| formula | symmetry | case | theory | remark | result |
|---|---|---|---|---|---|
| Ni single atom + 2 V_Se2 (adjacent columns) in free-standing 1H-MoSe2 monolayer | - | - | r2SCAN+rVV10 | this method missed its lab check | binding energy (at its deepest site, against the free atom, positive if bound) 4.49 eV; energy relative to the free atom (at the transition state for passing through) -4.03 eV; energy relative to bulk Ni (at its deepest site) 0.35 eV; energy relative to bulk Ni (at the transition state for passing through) 0.81 eV; energy relative to an adatom on the pristine sheet (at its deepest site) -1.65 eV; energy relative to an adatom on the pristine sheet (at the transition state for passing through) -1.19 eV |
| densified non-crystalline SiO2 | - | one HCl molecule, guest stationary in the most stable position of one cell, its centre 2.38 Å from the nearest atom of the empty glass, nearest guest–host pair H–O at 1.89 Å | r2SCAN+rVV10 | the glass is a bond-switching model; for the intact gas, which may also react with the glass | harmonic wavenumber of the guest with the glass held still (highest mode) 2700 cm-1; harmonic wavenumber of the guest with the glass held still (2nd highest mode) 500 cm-1; harmonic wavenumber of the guest with the glass held still (3rd highest mode) 380 cm-1; harmonic wavenumber of the guest with the glass held still (4th highest mode) 230 cm-1; harmonic wavenumber of the guest with the glass held still (5th highest mode) 110 cm-1; harmonic wavenumber of the guest with the glass held still (6th highest mode) 100 cm-1 |
| In-Ga-O in the amorphous phase (In:Ga at. ratio 1:1) | - | O atom (bonded to 3 In and 1 Ga at 1.88 to 2.36 Å), defect-free, melt-quenched sample 3 | r2SCAN with semicore states | such values missed their lab check; a learned potential made the glass | quadrupole coupling C_Q of ¹⁷O -2.17 MHz |
| displacement of one H2O from [Mn(H2O)6]²⁺(aq) by C3H3N2⁻(aq) to form [Mn(C3H4N2)(OH)(H2O)4]⁺(aq) | - | ligand, in any protonation state: imidazole | ωB97M-V/SMD//B3LYP-D4 with no outer waters | this method missed its lab check; the method's mean absolute error on like measurements is 8.1 log units | log10 of the binding constant at 25 °C 8.0; standard Gibbs energy of reaction at 25 °C -45.7 kJ/mol |
| gaseous F2 | - | name: fluorine | ωB97M-V//ωB97X-D3(BJ) | not checked against measurements | adiabatic electron affinity (the anion is much stretched) 3.27 eV |
| alpha-quartz germanium dioxide | - | B_Ge center | r2SCAN with HSE06 band edges + a polaron self-interaction correction | such peaks were too low in GaN; this method missed its lab check on levels | emission peak if radiative (electron capture at charge 0) 1.83 eV |
| hydrogen-containing amorphous carbon (36 at.% H, cell formula C96H54) | - | one He atom | r2SCAN on r2SCAN+rVV10 geometries | not checked against measurements; the glass is a bond-switching model | barrier to permeation (highest point of the easiest path through the glass, relative to the free gas, median over 5 cells) 0.52 eV; barrier to diffusion (highest point of the easiest path through the glass, relative to the lowest site, median over 5 cells) 0.50 eV |
| hydroxylated α-Al2O3(0001) surface with 15.3 bridging OH groups per nm² | - | gain peak (mostly the O-H stretch of OH bonded to two Al; the higher in wavenumber of 2 such) in the infrared difference spectrum (after less before, reacting groups only, field normal to the surface, 20 cm-1 line width) of the step O-H* + O-HfCl3* → (O)2HfCl2* + HCl (earlier: HfCl4 binds at O-H and loses Cl as HCl), 1.4 nm² per periodic cell | r2SCAN+rVV10 | not checked against measurements; the product may have lower forms | infrared intensity gained (per cell, as that of one line of the same height) 22 km/mol |
| the reaction Rh(CH2CHCHCH2)(Cp)* + H* → Rh(CH2CHCHCH2)* + CpH* on Rh(211) | - | - | harmonic transition-state theory on rev-vdW-DF2 | this method missed its lab check on barriers; the path may rise further; only an estimate, as no saddle converged | log10 of the forward rate constant in s⁻¹ (200 °C, per site at unit coverages) -7.4; log10 of the forward rate constant in s⁻¹ (300 °C, per site at unit coverages) -3.8; log10 of the forward rate constant in s⁻¹ (400 °C, per site at unit coverages) -1.3; log10 of the backward rate constant in s⁻¹ (300 °C, per site at unit coverages) -9.9 |
| In-Zn-O in the amorphous phase (In:Zn at. ratio 2:1) | - | O atom (bonded to 3 In and 1 Zn; 3.89 Å from the defect) at interstitial H (charge -1; as a hydroxyl; nearest metals In at 2.3 Å, Zn at 2.3 Å, In at 2.4 Å, In at 2.5 Å and In at 2.9 Å) | LAK on r2SCAN geometries | such values missed their lab check; a learned potential made the glass; it may ionize in a larger cell; metals trap two of the electrons, and in HSE06 such forms are almost never as stable as charge +1; includes a lasting rearrangement of the glass | quadrupole coupling C_Q of ¹⁷O 2.33 MHz |
| c-silicon | - | Ta_i center, charge +1, spin 1, about C3v symmetry, nucleus: Si with 4 Si at 2.35 to 2.44 Å and 1 Ta at 2.75 Å, 2.75 Å from the atom with the most spin, mean of 3 alike | DD-PBE0 on HSE06 geometries | the ground state is unsure; sensitive to the k-mesh | net spin on the atom (in its Voronoi cell) 0.120 electrons |
| insertion HfI4(g) + SiCl2(g) → Hf(SiCl2I)I3(g) | - | - | ωB97X-D3(BJ) | the bond is only partly broken in the product | reaction entropy at 298 K and 1 bar -158.5 J/(mol K); zero-point contribution to the reaction enthalpy 4.5 kJ/mol |
| gas-phase ion-pair formation e⁻ + Se(OH)(OMe) → Se(OMe)⁺ + OH⁻ + e⁻ | - | - | ωB97M-V//ωB97X-D3(BJ) | not checked against measurements | thermochemical threshold energy at 0 K 9.87 eV |
| 2 QL α-In2Se3 film (AcBbA BcCaB from bottom to top, four-coordinate sides face to face) | - | in-plane lattice strained -1% along both axes, site letters run upward, cations lowercase and anions uppercase | optB86b-vdW | not checked against measurements; a layer's own planes slip at some shifts, so it may keep its form only by symmetry | electrostatic potential step (vacuum above minus below) -13.8 mV; interlayer shear mode of rigid layers 11.8 cm-1; interlayer breathing mode of rigid layers 21.1 cm-1; mean electrostatic potential at the upper layer's atoms minus the lower's -14.1 mV |
| gas-phase dissociative ionization e⁻ + Ir(acac)2 → Ir(acac) + acac⁺ (rearranged) + 2 e⁻ | - | acac: acetylacetonato | r2SCAN-D4//ωB97X-D3(BJ) | not checked against measurements | thermochemical threshold energy at 0 K 13.56 eV |
| Cr + Zn system (two neutral atoms in free space) | - | projectile: Zn, target: Cr at rest, energy: lab frame, scattering: classical, potential: repulsive part, state: lowest found | scalar-relativistic r2SCAN | not checked against measurements | nuclear stopping cross section (at 226 eV) 389 eV Å²; nuclear stopping cross section (at 677 eV) 692 eV Å²; nuclear stopping cross section (at 2257 eV) 1200 eV Å²; nuclear stopping cross section (at 6772 eV) 1880 eV Å² |
| Ru(0001), with a quarter layer of O in hcp hollows (2×2) | - | Si atom (in C4H12N2Si; bonded to 2 N, and to O and Ru of the surface) of reacted SiH2(NMe2)2 (split into C4H12N2Si (on O and Ru) and 2 × H (on Ru)), coverage 0.99 per nm² | r2SCAN on r2SCAN+rVV10 geometries | other products may be lower | Bader charge of Si (ground state) 2.67 e; Bader charge of Si (with the core hole, counting its charge) 2.25 e; adsorbate's gain of Bader electrons with the core hole (which overstates the charge transfer) 1.15 |
| Mg-Ti co-doped wurtzite Al0.75Sc0.25N with 8.33% Mg and 8.33% Ti on the cation sites | - | zero external stress, random alloy modelled by one Al28Sc12Ti4Mg4N48 SQS | PBEsol | - | static permittivity perpendicular to c (at fixed strain) 10.36; static permittivity along c (at fixed strain) 15.09 |
| Ga-Zn-O in the amorphous phase (Ga:Zn at. ratio 5:1) | - | Ga atom (with a share of the trapped electrons; neighbours O at 1.84, 1.95 and 1.95 Å; nearest metal Ga at 2.41 Å; 2.42 Å from the defect) at interstitial H (charge -1; as a hydroxyl; nearest metals Ga at 2.3 Å, Ga at 2.4 Å, Ga at 2.4 Å, Ga at 2.9 Å and Ga at 3.0 Å) | LAK on r2SCAN geometries | such values missed their lab check; a learned potential made the glass; metals trap two of the electrons, and in HSE06 such forms are almost never as stable as charge +1 | quadrupole coupling C_Q of ⁷¹Ga -25.5 MHz; field-gradient asymmetry η 0.81 |
| amorphous Ga2O3 | - | O atom (bonded to 3 Ga at 1.82 to 1.91 Å) (the higher in coupling of 2 such), defect-free, melt-quenched sample 2 | r2SCAN with semicore states | such values missed their lab check; a learned potential made the glass | quadrupole coupling C_Q of ¹⁷O 5.15 MHz |
| aluminum interstitial in amorphous MgAl2O4 | - | charge 0 e, most stable site in each amorphous cell, cell-averaged | r2SCAN | not checked against measurements; a learned potential made the glass; an electronic state is unsure | solution energy (against bulk Al) 2.77 eV; solution energy (against a free Al atom) -0.82 eV |
| 2H-MoS2 | P63/mmc | interstitial Si | HSE06 | a lower state may be missing; this method missed its lab check on levels | zero phonon line (hole capture at charge +1) 0.82 eV; relaxation energy (hole capture at charge +1) 0.04 eV; emission peak if radiative (hole capture at charge +1) 0.78 eV; emission width at 300 K (hole capture at charge +1) 0.10 eV |
| hydroxylated monoclinic HfO2(-111) slab with surface densities of 2.3 terminal OH, 2.3 bridging OH and 2.3 H2O per nm² | - | etch step *Hf + *OH + HF(g) + NH3(g) → *Hf-F + H2O(g) + NH3(g) (HF turning OH into H2O, with NH3 as the proton's relay), 1.31 nm² slab cell | HSE06-D3(BJ)//r2SCAN+rVV10 | not checked against measurements; the product is barely a minimum | reaction energy (from the separated reactants to the adsorbed products, before desorption) -1.98 eV |
| a-Si3N4 with an areal density of 4.3 per nm² for NH2 and 4.3 per nm² for NH | - | WF6 adsorbed, in-plane cell area 1.16 nm² | ωB97M-V//r2SCAN+rVV10 | not checked against measurements; one patch of a glass that a learned potential made; the adsorbed molecule has a nearly broken bond; the slab has a lower form | molecular adsorption energy (negative if bound) -1.33 eV |